Computed values

| Formula | Symmetry | measured | Theory | Result |
|---|---|---|---|---|
| stannite ZnCu₂SiTe₄ | I4̄2m | band gap = 1.47 eV (tetragonal) | HSE06 hybrid DFT | calculated band-gap energy 1.03 eV |
| AlGa₂In₂N₅ | I4̄m2 | - | HSE06 hybrid DFT | electron effective mass m* 0.17 m_e |